Simulation summary

Compound, Symmetry, System, Functional, Remark, Result
self-trapped holes (a peroxide at charge +2) in amorphous In-Ga-Zn oxide (In:Ga:Zn = 3:1:2), -, "on atoms within a few Å of an O site at the top of the valence band, originally bonded to Zn at 1.93 Å, Zn at 1.95 Å, Zn at 2.12 Å, In at 2.22 Å", HISS, "a learned potential made the glass; not checked against measurements, and a related check on crystals missed; a single hole may be bound too weakly; one site in one model", effective correlation energy U 0.15 eV
amorphous In-Ga-Zn oxide (In:Ga:Zn = 2:2:1), -, "In atom (bonded to 5 O at 2.07 to 2.36 Å), defect-free, quenched sample 2", r2SCAN with semicore states, "such values missed their lab check, which had only other elements; a learned potential made the glass", quadrupole coupling C_Q of ¹¹⁵In 356 MHz
monoclinic ZrO2, P21/c, "vacancy of O, on the O site with 3 Zr neighbours at a mean 2.09 Å, net spin 0 μB at charge +2 and 1 μB at charge +1", HISS + one-dimensional multiphonon theory with HSE06 coupling, "from an extrapolated curve; near or past the s-wave limit, so it only shows fast capture; such values missed their lab check badly, and real capture can be far faster", direct multiphonon capture cross-section at 300 K (electron capture at charge +2) 7.3e-15 cm²
short-circuited Pt(111)/wurtzite Al₀.₆₇Sc₀.₃₃N(0001)/Pt(111) capacitor, -, "8 cation planes thick, ordered alloy with zigzag chains of the rarer cation, fcc Pt strained to fit the film, abrupt single-domain model, with 2/3 N added for each outermost cation at its top interface, polarized toward the top interface, at the interface that the polarization points toward", r2SCAN+rVV10, not checked against measurements, distance from the film's outermost cations to the electrode's first plane 2.87 Å; buckling of the electrode's first plane 0.13 Å; Bader charge of the nearer half of the electrode 2.03 e/nm²; mean Bader charge of the film's outermost N -1.74 e; greatest height of the film's N beyond its outermost cations 1.75 Å
zinc-blende GeSi, F-43m, Sr on Ge's site, DD-RSH-CAM, -, "distance from the Sr atom to its nearest neighbour, Si (charge 0) 2.80 Å; displacement of the Sr atom from the lattice site (charge 0) 1.30 Å; distance from the Sr atom to its nearest neighbour, Si (charge -1) 2.81 Å; displacement of the Sr atom from the lattice site (charge -1) 1.26 Å; distance from the Sr atom to its nearest neighbour, Si (charge -2) 2.78 Å; displacement of the Sr atom from the lattice site (charge -2) 1.23 Å"
"Si(100)-(2×1), with one H on each dimer atom", -, "Al atom (in C6H19AlN3; bonded to 3 N, and to Si of the surface) of reacted Al(NMe2)3 (turned into C6H19AlN3 (with H from the slab, on Si)), coverage 0.85 per nm²", r2SCAN ΔSCF on r2SCAN+rVV10 geometries, "its lab check passed, but had no case like this; its calibration, in a metal, may not carry over; other products may be lower", "core-level Al 2p3/2 binding energy (from the vacuum level of the adsorbate-free surface, calibrated to one measured line) 77.51 eV"
a free-standing (011) film of 12 cation layers cut from polar orthorhombic (Pca21) Hf0.5Zr0.5O2, -, "polar axis c, Hf and Zr in alternate planes, with 1 × (OH⁻ added on the positive face and H⁺ added on the negative face) per 37 Å² cell", r2SCAN+rVV10, not checked against measurements, change from the bulk in the spacing between cation layers 1 and 2 (counted from the polarization's positive face) -22.0 %; change from the bulk in the spacing between cation layers 2 and 3 (counted from the polarization's positive face) 10.2 %; change from the bulk in the spacing between cation layers 3 and 4 (counted from the polarization's positive face) -2.8 %; change from the bulk in the spacing between cation layers 4 and 5 (counted from the polarization's positive face) 1.8 %; change from the bulk in the spacing between cation layers 5 and 6 (counted from the polarization's positive face) -0.9 %; change from the bulk in the spacing between cation layers 6 and 7 (counted from the polarization's positive face) 0.4 %
pristine (001) facet of monoclinic-phase HfO₂, -, "ordered monolayer of the carboxylic acid C13H26O2 (R-COOH → RCOO* + H*, R = dodecyl, H* on a surface anion)", BEEF-vdW on rev-vdW-DF2 geometries, "not checked against measurements; a small difference, which magnifies errors; at one density or more, includes a rearrangement of the surface", "reaction energy per added molecule (on going from 2.53 to 3.79 per nm², negative if favourable) -1.8 eV"
HN(CH3)2 adsorbed on N/Ti-terminated TiN(100), -, -, rev-vdW-DF2, this method missed its lab check on binding energies, harmonic free energy of adsorption at 10 Pa (200 °C) 0.26 eV; harmonic free energy of adsorption at 10 Pa (300 °C) 0.51 eV; harmonic free energy of adsorption at 10 Pa (400 °C) 0.76 eV
Si-Si cleavage reaction between F⁻(aq) and the SiH₂(SiH₃)-SiH₃ cluster model of silicon, -, "1 M etchant, 3 more waters treated explicitly, associative channel", DLPNO-CCSD(T)/CBS//B3LYP-D4 plus ωB97M-V/SMD solvation, "this method missed its lab check; rough, as its top isn't a saddle", "Gibbs energy barrier at 25 °C (largest rise from the reactants or any minimum reached first) 110.4 kJ/mol; log10 of the Eyring rate per bond in s⁻¹ (25 °C, 1 mol/L of etchant) -6.5"
Au, Fm3̄m, "under uniaxial tension along [100], all other stress components relaxed", r²SCAN, past the first instability in r2SCAN, volume change (at 25% tensile strain) 9.1 %; volume change (at 27.5% tensile strain) 10.6 %; volume change (at 30% tensile strain) 12.2 %; volume change (at 32.5% tensile strain) 13.8 %; volume change (at 35% tensile strain) 15.4 %; volume change (at 37.5% tensile strain) 17.1 %
amorphous InGaZnO₄ with 6.9 OH groups/nm², -, "surface Ga atom (bonded to 5 O; 4.4 Å below the adsorbate-free surface's top heavy atom) beside intact adsorbed BCl3, at a coverage of 0.86/nm²", r2SCAN ΔSCF on r2SCAN+rVV10 geometries, "its lab check passed, but had no case like this; one small patch, and a learned potential made the glass; the surface is metastable, as it has a lower form; its calibration, in a metal, may not carry over; a bond of the surface opens", "core-level Ga 2p3/2 binding energy (from the vacuum level of the adsorbate-free surface, calibrated to one measured line) 1121.93 eV"